{"compound": "cubic Ta3Zn3N", "space_group": "Fd-3m, no. 227", "system": "neutral zinc vacancy (VZn), Zn-rich chemical potential, lattice site 16c, frac. coords. [0, 0, 0]", "method": "r²SCAN", "formation energy [eV]": 1.75}
{"compound": "orthorhombic Y2Ir3Si5", "space_group": "Ibam, no. 72", "system": "neutral yttrium vacancy (VY), Y-rich limit", "method": "r²SCAN", "formation energy [eV]": 4.79}